Simulation summary

1. In₅N₂P₂Sb in I-4m2, neutral nitrogen monovacancy (V_N), vs. pure elements, 30 atoms/cell: PBEsol defect formation energy -0.2 eV
2. Co₃Al in P-6m2, (11-20)-oriented surface, 6.4 Å thick film: r2SCAN density of states within about 0.2 eV of the Fermi level 0.700 states/eV per atom, spin polarisation near the Fermi level -53.58 %, largest spin moment on one atom 2.068 μB
3. SnZrS₃ in Pnma: r2SCAN hole mass (harmonic mean over directions) 0.701 m_e
4. IrCo in I41/amd, (001) surface, 9.3 Å film: rVV10 (remark: doubtful) net moment 0.2 μB/atom
5. MgZnCo₄S₈ in F-43m, neutral sulfur monovacancy (V_S) (next to 3 Co and 1 Mg), vs. pure elements, 28 atoms/cell: r²SCAN+rVV10 defect formation energy 2.8 eV
6. CoCu₂Al₃ in P3m1, (11-20)-oriented surface, 5.4 Å thick film: PBEsol surface energy 1.6 J/m2
7. Co2PdNi in P-6m2, (11-20) surface, 3.8 Å film: r²SCAN+SOC density of states within about 0.2 eV of the Fermi level 0.939 states/eV per atom, largest spin moment on one atom 2.128 μB, largest orbital moment on one atom, in size 0.086 μB
8. ZrTi₃Ni₈ in Immm: EAM (force field) (remark: doubtful: it relaxed to a cell whose proportions differ from the given one's by over 8%) volume 13 Å³/atom